{"formula": "amorphous TiO2 film surface with an areal OH density of 4.1/nm²", "case": "reaction O-H* + Hf(NMe2)4 → O-Hf(NMe2)3* + HNMe2 (Hf(NMe2)4 = tetrakis(dimethylamido)hafnium) at a full inhibitor layer of 3-hexyne (bound by hexyne + H* → C6H11*; 2.7 per nm²), less one molecule per cell,, 1.46 nm² supercell, gas pressure 10 Pa", "xc": "transition-state theory on HSE06-D3(BJ)//r2SCAN+rVV10", "remark": "not checked against measurements; from a constrained structure, not a true saddle; one patch of a glass that a learned potential made; the top may be a constrained point on the way into the layer; with estimated vibrations", "kB T² d ln k/dT for the reaction from the adsorbed state at 250 °C [eV]": 0.41, "log10 of the surface reaction rate constant relative to the adsorbed state, k in s⁻¹, T = 250 °C": 8.1, "decadic logarithm of the reverse reaction rate constant, k in s⁻¹, at 250 °C": -2.1, "log10 of the reactive sticking probability at 250 °C": -3.1}
{"formula": "bare W(110)", "case": "reaction HfCp(OMe)3 → C8H13HfO3* + H* (by C-H scission; HfCp(OMe)3 = (cyclopentadienyl)trimethoxohafnium) at a full inhibitor layer of acetic acid (bound by AcOH → C2H3O2* + ½ H2; 7.4 per nm²), less one molecule per cell,, 1.48 nm² cell, gas at 10 Pa", "xc": "transition-state theory on r2SCAN+rVV10", "remark": "not checked against measurements; with estimated vibrations", "kB T² d ln k/dT for the reaction from the adsorbed state at 250 °C [eV]": 1.42, "log10 of the forward prefactor in s⁻¹ at 250 °C, with the adsorbed state as the initial state": 7.1, "log10 of the surface reaction rate constant relative to the adsorbed state, k in s⁻¹, T = 250 °C": -6.7, "log10 of the reactive sticking probability at 250 °C": -21.9}
{"formula": "amorphous SiO2 film surface with an areal OH density of 4.1/nm²", "case": "reaction OH* + Si(nBu)(OH)3 → C4H11O3Si* + H2O (Si(nBu)(OH)3 = butyltrihydroxysilane), 1.45 nm² supercell, gas pressure 10 Pa", "xc": "transition-state theory on optB88-vdW//r2SCAN+rVV10", "remark": "r2SCAN+rVV10 missed its lab check on sticking probabilities; one patch of a glass that a learned potential made; the adsorbed and transition states count from slightly different forms of the surface; the reference surface relaxed to a lower form; the slab has a lower form; with estimated vibrations", "kB T² d ln k/dT for the reaction from the adsorbed state at 250 °C [eV]": 1.37, "log10 of the surface reaction rate constant relative to the adsorbed state, k in s⁻¹, T = 250 °C": 0.2}
{"formula": "pristine (100) surface of TiN", "case": "reaction BuCHCH2 → C6H11* + H* (by C-H scission, on the surface's metal atoms; BuCHCH2 = 1-hexene), 1.16 nm² supercell, gas pressure 10 Pa", "xc": "transition-state theory on r2SCAN+rVV10", "remark": "this method missed its lab check on sticking probabilities; crowded by its periodic images", "kB T² d ln k/dT for the reaction from the adsorbed state at 250 °C [eV]": 1.14, "log10 of the forward prefactor in s⁻¹ at 250 °C, with the adsorbed state as the initial state": 12.7, "log10 of the surface reaction rate constant relative to the adsorbed state, k in s⁻¹, T = 250 °C": 1.7}
{"formula": "amorphous Al2O3 with 7.2 OH per nm²", "case": "reaction [C6H6N]* + MoCl5 → Cl* + [C6H6N]MoCl4 at a full inhibitor layer of aniline (bound by aniline + OH* → C6H6N* + H2O; 4.5 per nm²), less one molecule per cell,, 1.11 nm² cell, gas at 10 Pa", "xc": "transition-state theory on optB88-vdW//r2SCAN+rVV10", "remark": "not checked against measurements; from a constrained structure, not a true saddle; one patch of a glass that a learned potential made; the slab has a lower form; with estimated vibrations", "kB T² d ln k/dT for the reaction from the adsorbed state at 400 °C [eV]": 0.39, "log10 of the surface reaction rate constant relative to the adsorbed state, k in s⁻¹, T = 400 °C": 7.4, "log10 of the reactive sticking probability at 400 °C": -3.9}
{"formula": "amorphous HfO2 film surface with an areal OH density of 6.7/nm²", "case": "reaction [C4H10O3P]H* + Hf(NMe2)4 → [C4H10O3P]Hf(NMe2)3* + HNMe2 (Hf(NMe2)4 = tetrakis(dimethylamido)hafnium) at a full inhibitor layer of butylphosphonic acid (bound by BuPO3H2 + OH* → PC4H10O3* + H2O; 3.3 per nm²), 1.19 nm² supercell, gas pressure 10 Pa", "xc": "transition-state theory on optB88-vdW//r2SCAN+rVV10", "remark": "not checked against measurements; from a constrained structure, not a true saddle; one patch of a glass that a learned potential made; the top may be a constrained point on the way into the layer; with estimated vibrations", "kB T² d ln k/dT for the reaction from the adsorbed state at 250 °C [eV]": 0.40, "log10 of the surface reaction rate constant relative to the adsorbed state, k in s⁻¹, T = 250 °C": 3.7, "decadic logarithm of the reverse reaction rate constant, k in s⁻¹, at 250 °C": 5.8, "log10 of the reactive sticking probability at 250 °C": -6.4}
{"formula": "Mo (110), bare", "case": "reaction Mo(CO)6 → Mo(CO)5* + CO* at a full inhibitor layer of hexafluoroacetylacetone (enol) (bound by Hhfac → C5HO2F6* + ½ H2; 2.6 per nm²), less one molecule per cell,, 1.54 nm² supercell, gas pressure 10 Pa", "xc": "transition-state theory on r2SCAN+rVV10", "remark": "not checked against measurements; from a constrained structure, not a true saddle; the top may be a constrained point on the way into the layer; with estimated vibrations", "kB T² d ln k/dT for the reaction from the adsorbed state at 250 °C [eV]": 0.39, "log10 of the forward prefactor in s⁻¹ at 250 °C, with the adsorbed state as the initial state": 13.5, "log10 of the surface reaction rate constant relative to the adsorbed state, k in s⁻¹, T = 250 °C": 9.7, "decadic logarithm of the reverse reaction rate constant, k in s⁻¹, at 250 °C": -17.0, "log10 of the reactive sticking probability at 250 °C": 0.0}
{"formula": "amorphous Si3N4 with surface densities of 4.3 NH2 and 4.3 NH per nm²", "case": "reaction C3H7Cl2Si* + H2O → C3H8Cl2OSi + H* at a full inhibitor layer of trichloro(propyl)silane (bound by Si(nPr)Cl3 + H* → SiC3H7Cl2* + HCl; 2.6 per nm²), 1.16 nm² supercell, gas pressure 10 Pa", "xc": "transition-state theory on rev-vdW-DF2//r2SCAN+rVV10", "remark": "r2SCAN+rVV10 missed its lab check on layers' densities and losses; a higher saddle may lie on the way; its edge-sharing tetrahedra may be unusually reactive; one patch of a glass that a learned potential made; the slab has a lower form", "kB T² d ln k/dT for the reaction from the adsorbed state at 250 °C [eV]": 1.00, "log10 of the surface reaction rate constant relative to the adsorbed state, k in s⁻¹, T = 250 °C": 1.5, "decadic logarithm of the reverse reaction rate constant, k in s⁻¹, at 250 °C": -1.1, "log10 of the reactive sticking probability at 250 °C": -11.6}
{"formula": "Ru (0001), bare", "case": "reaction HfCl4 → HfCl3* + Cl* at a full inhibitor layer of aniline (bound by aniline → C6H6N* + ½ H2; 1.9 per nm²), less one molecule per cell,, 1.57 nm² supercell, gas pressure 10 Pa", "xc": "transition-state theory on optB88-vdW//r2SCAN+rVV10", "remark": "not checked against measurements; with estimated vibrations", "kB T² d ln k/dT for the reaction from the adsorbed state at 250 °C [eV]": 0.58, "log10 of the surface reaction rate constant relative to the adsorbed state, k in s⁻¹, T = 250 °C": 7.5, "decadic logarithm of the reverse reaction rate constant, k in s⁻¹, at 250 °C": 11.6, "base-10 logarithm of the per-site forward rate in s⁻¹ at 250 °C, assuming no reverse reaction": 4.1}
{"formula": "bare Pt(111)", "case": "reaction [C4H9S]* + MoO2Cl2 → Cl* + [C4H9S]MoO2Cl at a full inhibitor layer of butanethiol (bound by BuSH → C4H9S* + ½ H2; 5.4 per nm²), 1.67 nm² cell, gas at 10 Pa", "xc": "transition-state theory on optB88-vdW//r2SCAN+rVV10", "remark": "not checked against measurements; from a constrained structure, not a true saddle; the top may be a constrained point on the way into the layer; with estimated vibrations", "kB T² d ln k/dT for the reaction from the adsorbed state at 400 °C [eV]": 2.07, "log10 of the surface reaction rate constant relative to the adsorbed state, k in s⁻¹, T = 400 °C": -3.3, "log10 of the reactive sticking probability at 400 °C": -15.6}
{"formula": "Cu (111), bare", "case": "reaction phenol → OPh* + H* (by O-H scission), 0.88 nm² supercell, gas pressure 10 Pa", "xc": "transition-state theory on rev-vdW-DF2//r2SCAN+rVV10", "remark": "this method missed its lab check on sticking probabilities", "kB T² d ln k/dT for the reaction from the adsorbed state at 250 °C [eV]": 0.67, "log10 of the surface reaction rate constant relative to the adsorbed state, k in s⁻¹, T = 250 °C": 5.6, "decadic logarithm of the reverse reaction rate constant, k in s⁻¹, at 250 °C": 6.9, "log10 of the reactive sticking probability at 250 °C": -5.3}
{"formula": "Co (0001), bare", "case": "reaction MoF6 → MoF5* + F*, 0.84 nm² supercell, gas pressure 10 Pa", "xc": "transition-state theory on rev-vdW-DF2//r2SCAN+rVV10", "remark": "this method missed its lab check on sticking probabilities", "kB T² d ln k/dT for the reaction from the adsorbed state at 250 °C [eV]": 0.69, "log10 of the surface reaction rate constant relative to the adsorbed state, k in s⁻¹, T = 250 °C": 5.7, "base-10 logarithm of the per-site forward rate in s⁻¹ at 250 °C, assuming no reverse reaction": 4.1}
{"formula": "clean p(2×2)-reconstructed Si(100) surface with asymmetric dimers", "case": "reaction B2H6 → B2H5* + H*, 1.18 nm² supercell, gas pressure 10 Pa", "xc": "transition-state theory on optB88-vdW//r2SCAN+rVV10", "remark": "r2SCAN+rVV10 missed its lab check on sticking probabilities; a lower path may exist; other bonds change too", "kB T² d ln k/dT for the reaction from the adsorbed state at 250 °C [eV]": 0.04, "log10 of the surface reaction rate constant relative to the adsorbed state, k in s⁻¹, T = 250 °C": 11.3, "decadic logarithm of the reverse reaction rate constant, k in s⁻¹, at 250 °C": -0.1, "base-10 logarithm of the per-site forward rate in s⁻¹ at 250 °C, assuming no reverse reaction": 3.9}
{"formula": "hydroxylated m-ZrO2(-111), bridging OH coverage 4.5 nm⁻²", "case": "reaction O-H* + Hf(NMe2)4 → O-Hf(NMe2)3* + HNMe2 (Hf(NMe2)4 = tetrakis(dimethylamido)hafnium) at a full inhibitor layer of (dimethylamino)trimethylsilane (bound by SiMe3(NMe2) + H* → SiC3H9* + C2H7N; 3.0 per nm²), 1.33 nm² supercell, gas pressure 10 Pa", "xc": "transition-state theory on optB88-vdW//r2SCAN+rVV10", "remark": "not checked against measurements; from a constrained structure, not a true saddle; with estimated vibrations", "kB T² d ln k/dT for the reaction from the adsorbed state at 250 °C [eV]": 3.99, "log10 of the surface reaction rate constant relative to the adsorbed state, k in s⁻¹, T = 250 °C": -31.4, "log10 of the reactive sticking probability at 250 °C": -42.8}